Computed values

At the r2SCAN+rVV10 level, a free-standing (011) film of 8 cation layers cut from polar orthorhombic (Pca21) ZrO2 (polar axis c, with 1 H2O taken up on each face per 38 Å² cell) (remark: not checked against measurements; it may have no barrier to the lower form; only metastable) shows a mean bond length of OH bound to 2 cations (at the polarization's negative face) of 2.22 Å and a mean Bader charge of OH bound to 2 cations (at the polarization's negative face) of -0.71 e. At the r2SCAN+rVV10 level, a free-standing (001) film of 6 cation layers cut from polar orthorhombic (Pca21) HfO2 (polar axis c, with 1 H2O taken up on each face per 26 Å² cell, faces named by its polarization as cut) (remark: not checked against measurements; the film left that phase as it relaxed, and what it became depends on the search) shows a mean bond length of OH bound to 2 cations (at the polarization's positive face) of 2.08 Å and a mean Bader charge of OH bound to 2 cations (at the polarization's positive face) of -0.65 e. At the r2SCAN+rVV10 level, an isolated slab of 6 cation layers cleaved from bulk Fm-3m fluorite CeO2 parallel to (100) (3 H2O adsorbed on each surface per 29 Å² cell) (remark: not checked against measurements; some molecules are loosely bound and turn easily; sensitive to the arrangement of H) shows a mean bond length of OH bound to 2 cations (at the face with the higher vacuum level) of 2.37 Å, a mean Bader charge of OH bound to 2 cations (at the face with the higher vacuum level) of -0.62 e and a mean Bader charge of H2O bound to no cations (at the face with the higher vacuum level) of -0.01 e. According to r2SCAN+rVV10, a free-standing Hf0.5Zr0.5O2 slab (parent phase: polar orthorhombic Pca21, orientation: (100), cation layers: 6) (polar axis: c, ordering: alternate Hf and Zr planes, adsorbate loading per face: 1 NH3 per 26 Å²) (remark: not checked against measurements) has a mean bond length of OH bound to 2 cations (at the polarization's negative face) of 2.16 Å and a mean Bader charge of OH bound to 2 cations (at the polarization's negative face) of -0.70 e. According to r2SCAN+rVV10, a free-standing (010) film of 10 cation layers cut from β (C2/m) Ga2O3 (indexed on a 12.2 × 3.0 × 5.8 Å cell, with 2 H2O taken up on each face per 69 Å² cell) (remark: not checked against measurements) has a mean bond length of OH bound to 2 cations (at the surface) of 1.91 Å, a mean Bader charge of OH bound to 2 cations (at the surface) of -0.62 e, a mean bond length of H2O bound to 1 cation (at the surface) of 2.00 Å and a mean Bader charge of H2O bound to 1 cation (at the surface) of 0.05 e. At the r2SCAN+rVV10 level, the 6-cation-layer rutile (P42/mnm) TiO2(101) slab in vacuum (double-sided adsorption, 5 H2O per side per (2×1) cell of 50 Å²) (remark: not checked against measurements; some molecules are loosely bound and turn easily; sensitive to the arrangement of H) shows a mean bond length of OH bound to 2 cations (at the face with the lower vacuum level) of 2.02 Å, a mean Bader charge of OH bound to 2 cations (at the face with the lower vacuum level) of -0.62 e, a mean Bader charge of H2O bound to no cations (at the face with the lower vacuum level) of 0.02 e, a mean bond length of H2O bound to 1 cation (at the face with the lower vacuum level) of 2.18 Å and a mean Bader charge of H2O bound to 1 cation (at the face with the lower vacuum level) of 0.02 e. According to r2SCAN+rVV10, a free-standing (001) film of 6 cation layers cut from θ (C2/m) Al2O3 (indexed on a 11.8 × 2.9 × 5.6 Å cell, 2×1 cell, with 1 H2O taken up on each face per 34 Å² cell) (remark: not checked against measurements) has a mean bond length of OH bound to 2 cations (at the surface) of 1.87 Å and a mean Bader charge of OH bound to 2 cations (at the surface) of -0.86 e. At the r2SCAN+rVV10 level, a free-standing (01-11) film of 6 cation layers cut from hexagonal (P-3m1) La2O3 (2×1 slab with H2O adsorbed on both sides, 5 per 55 Å² on each, indexed to a 3.9 × 3.9 × 6.1 Å cell) (remark: not checked against measurements) shows a mean bond length of OH bound to 2 cations (at the surface) of 2.55 Å, a mean Bader charge of OH bound to 2 cations (at the surface) of -0.73 e, a mean bond length of OH bound to 3 cations (at the surface) of 2.46 Å, a mean Bader charge of OH bound to 3 cations (at the surface) of -0.73 e, a mean bond length of OH bound to 5 cations (at the surface) of 2.74 Å and a mean Bader charge of OH bound to 5 cations (at the surface) of -0.76 e.